Computed values

Σ3 (22-1)/(001)[1-10] asymmetric tilt grain boundary in L12 Al3Sc
functional: r²SCAN
remark: not checked against measurements
work of separation: 2.15 J m-2

Σ31 (7-32)[11-2] symmetric tilt grain boundary in bcc Ta
functional: r²SCAN
remark: not checked against measurements
work of separation: 4.53 J m-2

Σ59 (7-13)[11-2] symmetric tilt grain boundary in rock-salt TaC
functional: PBEsol
remark: not checked against measurements
work of separation: 3.44 J m-2

(104)[010] STGB in C11b WSi$_2$
functional: r²SCAN
remark: not checked against measurements; the cut leaves faces that lie above the crystal's plain ones
work of separation: 3.85 J m-2